Computed values

## hcp Tm (space group P63/mmc)
revTPSS results
remark: 4f moments left out
spin moment of Tm: 0.00 μB
observed: ordered moment = 7 μB (hexagonal, for Tm, neutron diffraction)